Simulation summary

In₂O₃–MgO glass (65.3 mol% In₂O₃, 34.7 mol% MgO)
functional: r2SCAN+rVV10
remark: a learned potential made the glass
cv (harmonic, 500 K): 0.461 J/g·K
cv (harmonic, 600 K): 0.474 J/g·K

Fe₈₃P₁₇ glass (at.%)
functional: r2SCAN
remark: a learned potential made the glass; some cells are partly ordered
cv (harmonic, 100 K): 0.247 J/g·K
cv (harmonic, 150 K): 0.342 J/g·K
cv (harmonic, 200 K): 0.393 J/g·K
cv (harmonic, 250 K): 0.421 J/g·K
cv (harmonic, 300 K): 0.439 J/g·K
cv (harmonic, 400 K): 0.457 J/g·K

amorphous Fe46B31Co13Ti10
functional: r2SCAN
remark: a learned potential made the glass
cv (harmonic, 500 K): 0.554 J/g·K
cv (harmonic, 600 K): 0.567 J/g·K

PbO–TeO₂ glass (50 mol% PbO, 50 mol% TeO₂)
functional: r2SCAN+rVV10
remark: a learned potential made the glass
cv (harmonic, 100 K): 0.158 J/g·K
cv (harmonic, 150 K): 0.201 J/g·K
cv (harmonic, 200 K): 0.231 J/g·K
cv (harmonic, 250 K): 0.253 J/g·K
cv (harmonic, 300 K): 0.269 J/g·K
cv (harmonic, 400 K): 0.289 J/g·K

Ge₄₅As₆Se₄₉ glass (at.%)
functional: r2SCAN+rVV10
remark: a learned potential made the glass
cv (harmonic, 500 K): 0.322 J/g·K
cv (harmonic, 600 K): 0.324 J/g·K

amorphous Sb24S28Te26Se22
functional: r2SCAN+rVV10
remark: a learned potential made the glass
cv (harmonic, 100 K): 0.203 J/g·K
cv (harmonic, 150 K): 0.237 J/g·K
cv (harmonic, 200 K): 0.254 J/g·K
cv (harmonic, 250 K): 0.262 J/g·K
cv (harmonic, 300 K): 0.268 J/g·K
cv (harmonic, 400 K): 0.273 J/g·K

Ti₆₉Al₂₅B₆ glass (at.%)
functional: r2SCAN
remark: a learned potential made the glass; some cells are partly ordered
cv (harmonic, 500 K): 0.590 J/g·K
cv (harmonic, 600 K): 0.598 J/g·K

amorphous In54Al25W12Zn9 oxide
functional: r2SCAN+rVV10
remark: a learned potential made the glass
cv (harmonic, 100 K): 0.173 J/g·K
cv (harmonic, 150 K): 0.252 J/g·K
cv (harmonic, 200 K): 0.315 J/g·K
cv (harmonic, 250 K): 0.364 J/g·K
cv (harmonic, 300 K): 0.399 J/g·K
cv (harmonic, 400 K): 0.447 J/g·K

Ge₃₁Sb₁₆Se₅₃ glass (at.%)
functional: r2SCAN+rVV10
remark: a learned potential made the glass
cv (harmonic, 500 K): 0.293 J/g·K
cv (harmonic, 600 K): 0.294 J/g·K

Ga₉Se₉₁ glass (at.%)
functional: r2SCAN+rVV10
remark: a learned potential made the glass
cv (harmonic, 500 K): 0.314 J/g·K
cv (harmonic, 600 K): 0.315 J/g·K

amorphous Ta75Ti14Hf11 oxide
functional: r2SCAN+rVV10
remark: a learned potential made the glass
cv (harmonic, 500 K): 0.370 J/g·K
cv (harmonic, 600 K): 0.384 J/g·K

amorphous Al48Si24B19Zr9 oxide
functional: r2SCAN+rVV10
remark: a learned potential made the glass
cv (harmonic, 500 K): 0.941 J/g·K
cv (harmonic, 600 K): 0.998 J/g·K

Fe₇₄Ti₁₀P₁₆ glass (at.%)
functional: r2SCAN
remark: a learned potential made the glass
cv (harmonic, 100 K): 0.251 J/g·K
cv (harmonic, 150 K): 0.346 J/g·K
cv (harmonic, 200 K): 0.397 J/g·K
cv (harmonic, 250 K): 0.426 J/g·K
cv (harmonic, 300 K): 0.443 J/g·K
cv (harmonic, 400 K): 0.462 J/g·K

amorphous Si60Al40 oxynitride with 32% N
functional: r2SCAN+rVV10
remark: a learned potential made the glass
cv (harmonic, 500 K): 0.982 J/g·K
cv (harmonic, 600 K): 1.05 J/g·K

O₆₃.₆₄La₁₈.₁₈Si₁₈.₁₈ glass
functional: r2SCAN+rVV10
remark: a learned potential made the glass
cv (harmonic, 500 K): 0.525 J/g·K
cv (harmonic, 600 K): 0.548 J/g·K

amorphous InGaZnO4
functional: r2SCAN+rVV10
remark: a learned potential made the glass
cv (harmonic, 100 K): 0.198 J/g·K
cv (harmonic, 150 K): 0.284 J/g·K
cv (harmonic, 200 K): 0.350 J/g·K
cv (harmonic, 250 K): 0.399 J/g·K
cv (harmonic, 300 K): 0.434 J/g·K
cv (harmonic, 400 K): 0.478 J/g·K

amorphous Al73Hf27 oxynitride with 17% N
functional: r2SCAN+rVV10
remark: a learned potential made the glass
cv (harmonic, 500 K): 0.581 J/g·K
cv (harmonic, 600 K): 0.609 J/g·K

Ge₁₇Te₆₄Se₁₉ glass (at.%)
functional: r2SCAN+rVV10
remark: a learned potential made the glass
cv (harmonic, 100 K): 0.180 J/g·K
cv (harmonic, 150 K): 0.203 J/g·K
cv (harmonic, 200 K): 0.213 J/g·K
cv (harmonic, 250 K): 0.218 J/g·K
cv (harmonic, 300 K): 0.221 J/g·K
cv (harmonic, 400 K): 0.224 J/g·K

amorphous Co57Fe28B8Zr7
functional: r2SCAN
remark: a learned potential made the glass
cv (harmonic, 100 K): 0.233 J/g·K
cv (harmonic, 150 K): 0.315 J/g·K
cv (harmonic, 200 K): 0.359 J/g·K
cv (harmonic, 250 K): 0.384 J/g·K
cv (harmonic, 300 K): 0.399 J/g·K
cv (harmonic, 400 K): 0.416 J/g·K

ZnO–ZrO₂ glass (70 mol% ZnO, 30 mol% ZrO₂)
functional: r2SCAN+rVV10
remark: a learned potential made the glass
cv (harmonic, 500 K): 0.557 J/g·K
cv (harmonic, 600 K): 0.572 J/g·K

Ga₂₉Ge₁₃Se₅₈ glass (at.%)
functional: r2SCAN+rVV10
remark: a learned potential made the glass
cv (harmonic, 500 K): 0.324 J/g·K
cv (harmonic, 600 K): 0.326 J/g·K

Si₀.₆₁Al₀.₃₉O₁.₁₈N₀.₄₂ glass
functional: r2SCAN+rVV10
remark: a learned potential made the glass
cv (harmonic, 100 K): 0.220 J/g·K
cv (harmonic, 150 K): 0.382 J/g·K
cv (harmonic, 200 K): 0.523 J/g·K
cv (harmonic, 250 K): 0.643 J/g·K
cv (harmonic, 300 K): 0.742 J/g·K
cv (harmonic, 400 K): 0.888 J/g·K

Bi₂O₃–Nb₂O₅ glass (59 mol% Bi₂O₃, 41 mol% Nb₂O₅)
functional: r2SCAN+rVV10
remark: a learned potential made the glass
cv (harmonic, 500 K): 0.344 J/g·K
cv (harmonic, 600 K): 0.354 J/g·K

HfO₂–Y₂O₃–Al₂O₃–La₂O₃ glass (64.9 mol% HfO₂, 13.5 mol% Y₂O₃, 11.5 mol% Al₂O₃, 10.1 mol% La₂O₃)
functional: r2SCAN+rVV10
remark: a learned potential made the glass
cv (harmonic, 500 K): 0.391 J/g·K
cv (harmonic, 600 K): 0.403 J/g·K

Ge₂₄As₂₅Te₅₁ glass (at.%)
functional: r2SCAN+rVV10
remark: a learned potential made the glass
cv (harmonic, 500 K): 0.243 J/g·K
cv (harmonic, 600 K): 0.244 J/g·K

amorphous Co76P24
functional: r2SCAN
remark: a learned potential made the glass
cv (harmonic, 500 K): 0.458 J/g·K
cv (harmonic, 600 K): 0.464 J/g·K

Si₀.₈₉Zr₀.₁₁O₀.₃₅N₁.₁ glass
functional: r2SCAN+rVV10
remark: a learned potential made the glass
cv (harmonic, 500 K): 0.854 J/g·K
cv (harmonic, 600 K): 0.914 J/g·K

amorphous H31B27C23N19 at 2.721 g/cm³
functional: r2SCAN+rVV10
remark: a learned potential made the glass; the glass is under strong stress
cv (harmonic, 100 K): 0.108 J/g·K
cv (harmonic, 150 K): 0.262 J/g·K
cv (harmonic, 200 K): 0.448 J/g·K
cv (harmonic, 250 K): 0.650 J/g·K
cv (harmonic, 300 K): 0.853 J/g·K
cv (harmonic, 400 K): 1.22 J/g·K

amorphous Mo77Co23
functional: r2SCAN
remark: a learned potential made the glass; some cells are partly ordered
cv (harmonic, 500 K): 0.279 J/g·K
cv (harmonic, 600 K): 0.281 J/g·K

amorphous Zn75In17Sn8 oxide
functional: r2SCAN+rVV10
remark: a learned potential made the glass
cv (harmonic, 500 K): 0.512 J/g·K
cv (harmonic, 600 K): 0.525 J/g·K

amorphous C35Si31H18N16 at 2.638 g/cm³
functional: r2SCAN+rVV10
remark: a learned potential made the glass
cv (harmonic, 100 K): 0.170 J/g·K
cv (harmonic, 150 K): 0.337 J/g·K
cv (harmonic, 200 K): 0.500 J/g·K
cv (harmonic, 250 K): 0.649 J/g·K
cv (harmonic, 300 K): 0.779 J/g·K
cv (harmonic, 400 K): 0.982 J/g·K

amorphous Hf50Lu39Si11 oxynitride with 47% N
functional: r2SCAN+rVV10
remark: a learned potential made the glass
cv (harmonic, 100 K): 0.116 J/g·K
cv (harmonic, 150 K): 0.164 J/g·K
cv (harmonic, 200 K): 0.202 J/g·K
cv (harmonic, 250 K): 0.232 J/g·K
cv (harmonic, 300 K): 0.254 J/g·K
cv (harmonic, 400 K): 0.282 J/g·K